DFT results

trigonal Cs2Au6Br(11-21) surface (space group P-3, No. 147) was studied in r2SCAN+rVV10, where its work function equals 3.51 eV. Within r2SCAN, cubic Li2PdSi(110) surface (space group F-43m, No. 216) is found to have a work function of 3.82 eV. Within r2SCAN, cubic Nb2Ru6B(111) surface (space group Fm-3m, No. 225) is found to have a work function of 4.97 eV. orthorhombic Cr3Al2Ge4(010) surface (space group Fdd2, No. 43) was studied in r2SCAN, where its work function equals 4.12 eV. Within r2SCAN, the (10-13) surface of ScTi2Ru3 (space group P-3m1) is found to have a work function of 3.54 eV. Within r2SCAN, tetragonal LiPt2Be2(001) surface (space group I4/mmm, No. 139) is found to have a work function of 3.01 eV. Within r2SCAN, cubic NiHg(221) surface (space group Pm-3m, No. 221) (non-spin-polarized) is found to have a work function of 4.56 eV. The (10-10) surface of NbZn2 (space group P63/mmc) was studied in r2SCAN, where its work function equals 4.42 eV. monoclinic K2InGaSn4(010) surface (space group Cc, No. 9) was studied in r2SCAN+rVV10, where its work function equals 3.05 eV. Within r2SCAN, cubic Fe3Cu(110) surface (space group Fm-3m, No. 225) is found to have a work function of 4.71 eV. The (001) surface of Y2Zr3Rh2 (space group C2/c) was studied in r2SCAN, where its work function equals 3.54 eV. Within r2SCAN, rhombohedral V6ReFe3(01-12) surface (space group R-3m, No. 166) is found to have a work function of 3.77 eV.